DFT results

PBEsol on rescaled r2SCAN geometries run on Mo (molybdenum) (Im3̄m, No. 229), (100) cleavage through a layer of substitutional Ru on Mo sites, 2.52 Ru per nm² or 1 per 4 primitive cells of the plane, neutral cell, cut between atomic planes 1.58 Å apart (remark: the same calculation in r2SCAN missed its lab check; may be of another magnetic state) finished: change in relaxed work of separation per Ru atom (bulk-to-surface segregation energy, negative if embrittling) = -1.20 eV, relative shift of the relaxed separation work from the pure-crystal value = -6.9 %